Calculated properties

melt-quenched amorphous O-Al (40 at.% Al, balance O), sulfur-for-oxygen substitution
functional: HSE06
remark: this method failed its lab check; a learned potential made the glass
standard deviation over sites of the transition level above valence band (+2/+1): 0.46 eV
standard deviation over sites of the transition level above valence band (+1/0): 0.29 eV
standard deviation over sites of the transition level above valence band (+2/0): 0.34 eV

melt-quenched amorphous O-Ti (33.3 at.% Ti, balance O), rhodium-for-titanium substitution
functional: HSE06
remark: this method failed its lab check; a learned potential made the glass
standard deviation over sites of the transition level above valence band (+1/0): 0.22 eV
standard deviation over sites of the transition level above valence band (0/-1): 0.18 eV
standard deviation over sites of the transition level above valence band (-1/-2): 0.37 eV
standard deviation over sites of the transition level above valence band (-2/-3): 0.40 eV
standard deviation over sites of the transition level above valence band (-1/-3): 0.27 eV